Q: What does ωB97M-V with measured sublimation enthalpies and rev-vdW-DF2's formation energy of the solid give for the reaction Ni(dmap)2(g) + 2 SiH3N(CH3)2(g) → NiSi2(s) + Hdmap(g) + CH3N(CH3)CH2C(CH3)O(g) + 2 HN(CH3)2(g) + 2 H2(g) (Hdmap: 1-dimethylamino-2-propanol, dmap: 1-dimethylamino-2-propoxide) (remark: this method missed its lab check)?
A: The reaction enthalpy at 298 K is -0.76 eV.

Task: estimate the ωB97M(2) with measured sublimation enthalpies and rev-vdW-DF2's formation energy of the solid result for the gas–solid reaction TiF4(g) + Si2Cl6(g) + 5 H2(g) -> TiSi2(s) + 6 HCl(g) + 4 HF(g) (remark: the same calculation in ωB97M-V missed its lab check).
Answer: reaction enthalpy at 298 K 7.62 eV

Task: estimate the ωB97M-V with measured sublimation enthalpies and rev-vdW-DF2's formation energy of the solid result for the reaction Ru(acac)2(CO)2(g) + 6 AlH3(N(CH3)3)(g) → RuAl6(s) + 2 CH3CCC(CH3)O(g) + 6 N(CH3)3(g) + 2 CO(g) + 8 H2(g) + 2 H2O(g) (acac: acetylacetonate) (remark: this method missed its lab check).
Answer: reaction enthalpy at 298 K 3.36 eV

Task: estimate the ωB97M(2) with measured sublimation enthalpies and rev-vdW-DF2's formation energy of the solid result for the deposition of Ti5Si3(s) from 5 Ti(N(CH3)2)4(g) and 9 SiH2I2(g) with release of 6 SiHI3(g), 20 CH3NCH2(g) and 16 H2(g) (remark: the same calculation in ωB97M-V missed its lab check).
Answer: reaction enthalpy at 298 K 22.13 eV

Task: estimate the CCSD(T) with measured sublimation enthalpies result for deposition of solid W from gaseous W(CH3)6 and CH3CH(CH3)OH by W(CH3)6 + 3 CH3CH(CH3)OH → W + 3 CH3C(CH3)O + 6 CH4, with all other species gaseous.
Answer: reaction enthalpy at 298 K -5.53 eV

Task: estimate the CCSD(T) with measured sublimation enthalpies and rev-vdW-DF2's formation energy of the solid result for the reaction 3/2 Ti(N(CH3)2)2Cl2(g) + 5 Al(C2H5)3(g) → TiAl(s) + 3 Al(N(CH3)2)(C2H5)2(g) + Al(C2H5)2Cl(g) + 1/2 TiCl4(g) + 7/2 C2H4(g) + 7/2 C2H6(g).
Answer: reaction enthalpy at 298 K 0.18 eV

Task: estimate the CCSD(T) with measured sublimation enthalpies result for the reaction Ru(acac)2(CO)2(g) + 2 Al(CH3)3(g) → Ru(s) + 2 Al(acac)(CH3)2(g) + CH3CCH(g) + HCHO(g) + 1/2 O2(g) (acac: acetylacetonate).
Answer: reaction enthalpy at 298 K 0.28 eV

Task: estimate the CCSD(T) with measured sublimation enthalpies result for the reaction Cu(P(CH3)3)Cp(g) + Al(CH3)3(g) → Cu(s) + Al(CH3)2Cp(g) + P(CH3)3(g) + 1/2 C2H4(g) + 1/2 H2(g).
Answer: reaction enthalpy at 298 K 0.48 eV